r2SCAN run on orthorhombic SrAg4Ga in Cmmm, no. 65 finished: 400–700 nm absorption cross section per volume of a sphere in water in the small-particle limit = 35 μm²/μm³, 700–1350 nm absorption cross section per volume of a sphere in water in the small-particle limit = 3.5 μm²/μm³
r2SCAN run on cubic Zr6AgAu in Pm-3, no. 200 finished: shortest Zr–Zr distance = 2.75 Å, first-neighbor distance r(Zr–Au) = 3.09 Å, first-neighbor distance r(Zr–Ag) = 3.10 Å
r2SCAN run on monoclinic Zr6GeAs3P2 in C2/m, no. 12 finished: G = 73.8 GPa, E-modulus = 186 GPa, ν = 0.26, D_calc = 6.35 g/cm³, bulk modulus B = 128 GPa, A_U = 1.3
HSE06 run on tetragonal Ba2CaGa2O6 in I4/mmm, no. 139 finished: calculated minimum direct band gap = 3.50 eV, calculated band-gap energy (incl. SOC) = 2.82 eV
r2SCAN run on tetragonal YCu9Sn2 in P4/mbm, no. 127 finished: density of states at the Fermi level = 0.21 per eV per atom
r2SCAN+rVV10 run on monoclinic ordered InTe0.75Se0.25 in P2/c, no. 13 finished: mean atoms-in-molecules (AIM) charge on In = 0.72 e, mean atoms-in-molecules (AIM) charge on Te = -0.66 e, mean atoms-in-molecules (AIM) charge on Se = -0.90 e
r2SCAN run on orthorhombic ordered Hg0.5Zn0.5S in Pmc2_1, no. 26 finished: elastic modulus c11 = 94.7 GPa, elastic modulus c12 = 52.9 GPa, elastic modulus c13 = 43.3 GPa, elastic modulus c22 = 100 GPa, elastic modulus c23 = 47.9 GPa, elastic modulus c33 = 122 GPa
r2SCAN+rVV10 run on C2H8Br2Si2 in Pbca finished: density of states effective mass for electrons = 1.7 m_e, electron effective density of states (Nc) at 300 K = 5.8e+19 cm⁻³, energy difference between the first and second conduction bands = 0.00 eV, hole effective mass = 4.5 m_e, hole density-of-states effective mass = 8.2 m_e, hole effective density of states (Nv) at 300 K = 5.9e+20 cm⁻³